DFT results

defect stannite In2ZnSe4 (I-42m) by r2SCAN+rVV10 -> Zn 3d orbital occupancy per atom 10, occupied Zn 3d band center relative to the valence band maximum -6.29 eV, In 5s orbital occupancy per atom 1.0, occupied In 5s band center relative to the valence band maximum -5.87 eV, In 5p orbital occupancy per atom 1.6, Se 4p orbital occupancy per atom 4.7
Cu5Fe (Amm2) by DFT (r2SCAN) -> volume 11.6 Å^3/atom
ordered W0.5Mo0.5Rh2 (C2/m) by DFT (r2SCAN) -> formation energy -0.18 eV/atom
Sr2Ag4GaSn3 (P-4m2) by DFT (r2SCAN) -> perceptual lightness L* 78, a* coordinate in CIELAB color space 6, CIELAB yellow-blue coordinate b* 20, CIE 1976 a,b chroma 21